Calculated properties

A surface Hf atom (bonded to 6 O, and to Cl of the adsorbate; 1.4 Å below the adsorbate-free surface's top heavy atom) beside reacted MoOCl4 (split into Cl3MoO (on O) and Cl (on Hf)) on HfO$_{2}$ (amorphous, 6.7 surface OH per nm²) (adsorbate coverage of 0.84 per nm²) was studied in r2SCAN ΔSCF on r2SCAN+rVV10 geometries (remark: its lab check passed, but had no case like this; one small patch, and a learned potential made the glass; other products may be lower; less sure for a transition metal in a compound), where its ΔE$_{B}$(Hf 4f7/2) relative to the substrate line equals 0.78 eV, its initial-state component of the Hf 4f7/2 binding energy shift with respect to the substrate line equals 0.66 eV and its Hf 4f7/2 final-state shift vs. the substrate line equals 0.12 eV.